ZrRh3 on ZnO(10-10) | r²SCAN with HSE06 band edges (remark: this method failed its lab check) | Schottky barrier height for electrons: -0.40 eV | Schottky barrier height for holes: 2.90 eV
I41/amd Sn(100) on Fddd BaAu2P4(011) | r²SCAN+rVV10 with HSE06 band edges (remark: this method failed a lab check: a barrier's change between two metals on one substrate) | Schottky barrier height for electrons: 0.57 eV | Schottky barrier height for holes: 0.20 eV
Sc3CoC4 on Ge(111) | r²SCAN with HSE06 band edges (remark: this method failed its lab check) | Schottky barrier height for electrons: 0.47 eV | Schottky barrier height for holes: 0.18 eV
P4_2/mnm TaO2(100) contact to Pnma MoO3(100) | r²SCAN+rVV10 with HSE06 band edges (remark: this method failed a lab check: a barrier's change between two metals on one substrate) | Schottky barrier height for electrons: 0.18 eV | Schottky barrier height for holes: 3.02 eV